* first transition state in the aqueous cleavage of the Si-N bond of Si(NHSiH3)2F-NHSiH3 (a cluster model of silicon nitride) by F⁻ with NH4⁺, 3 further explicit waters, etchant at 1 mol/L, its parts already together, associative path; at this point: Si-F forms: ωB97M-V/SMD//B3LYP-D4 Wiberg bond order between the central Si and the leaving N 0.79, net atomic charge of the silicon centre from intrinsic atomic orbitals 1.83 e, IAO partial charge of the leaving nitrogen atom -1.19 e, Wiberg index of the developing Si···F bond 0.08